| Crystal | Symmetry | Case | Functional | Result |
|---|---|---|---|---|
| Cs2SnZn2Te4 | C2/m | - | HSE06 | lattice parameter along the a axis 17.10 Å; unit cell dimension b 4.547 Å; c 8.975 Å; calculated density 5.165 g/cm3; mean nearest-neighbour distance 2.980 Å; lattice angle β of the conventional cell 109.0 ° |
| Ba3SnS4 | Pmm2 | v_Sn⁰, relative to the pure elements, supercell of 32 atoms | r²SCAN | ΔE_f 0.4 eV |
| InGa5Te3Se3 | Cm | - | MACE-MPA-0+D3(BJ) (machine-learned potential) | VRH shear modulus G 14.01 GPa; Young's modulus (Voigt–Reuss–Hill average) 35.55 GPa; polycrystalline Poisson's ratio ν (Hill average) 0.268 |
| C15 NbCr2 | Fd-3m | Ag substituting for Nb, 1 in 8 | HSE06 | mean density of states in a window of roughly ±0.4 eV centred on E_F 0.541 states/eV per atom |